{"compound": "monoclinic HfO2", "space_group": "P21/c", "system": "C on O's site, on the O site with 3 Hf neighbours at a mean 2.08 Å, net spin 1 μB at charge +5 and 0 μB at charge +4", "method": "HISS", "remark": "it has rearranged away from the named sites; one charge is never the lowest (negative U); such values missed their lab check", "vertical photoluminescence energy for electron capture at charge +5 [eV]": 1.45}